Calculated properties

1. amorphous InGaZnO₄ generated with a cooling rate of 270 K/ps, In atom (neighbours O at 2.07, 2.12, 2.14 and 2.16 Å; nearest metal Zn at 2.96 Å; 2.42 Å from the defect) at an O vacancy (charge +1; the missing O was bonded to 1 In, 1 Ga and 2 Zn; nearest metals Ga at 1.7 Å, In at 2.4 Å, Zn at 2.4 Å, Zn at 2.9 Å and Zn at 3.4 Å): HSE06 on r2SCAN geometries (remark: a learned potential made the glass; the structure isn't a minimum in HSE06; this form is never the stable one in HSE06) net s spin on the atom (in its PAW sphere) 0.012 electrons, net p spin on the atom (in its PAW sphere) 0.013 electrons, net d spin on the atom (in its PAW sphere) 0.007 electrons